1. HLiPd(110) in P4/mmm, No. 123, 21.4 Å film: WC (remark: doubtful: it includes the strain energy of another functional's geometry) surface energy 1.09 J/m²